orthorhombic ordered Hf$_{0.5}$Ti$_{1.5}$N (031) surface (space group Amm2); r2SCAN+rVV10; E$_{surf}$ 2.54 J m-2
SrTa2N4 (space group Cmcm); DFT-HSE06; computed band-gap energy 1.10 eV